First-principles data

Crystal & Symmetry & System & Theory & Remark & Result \\
\hline
gallium(III) phosphide & - & Cl$_{P}$ center, q = +2 & DFT (r2SCAN) & - & isotropic on-site force constant of Cl 2.5 eV/Å² \\
aluminum arsenide & - & Cl$_{As}$ center, q = +2 & DFT (PBEsol) & rough, as an atom is too loosely held to be harmonic & smallest eigenvalue of the on-site force-constant matrix of Cl 1.4 eV/Å²; middle eigenvalue of the on-site force-constant matrix of Cl 1.6 eV/Å²; on-site force constant of Cl along the stiffest direction 2.1 eV/Å² \\
C & Fd-3m & Cl on C's site, charge -1, 2 unpaired electrons & hybrid DFT (HSE06) & from a small supercell, whose images affect the defect strongly & smallest eigenvalue of the on-site force-constant matrix of Cl 21.2 eV/Å²; middle eigenvalue of the on-site force-constant matrix of Cl 27.4 eV/Å²; on-site force constant of Cl along the stiffest direction 28.9 eV/Å² \\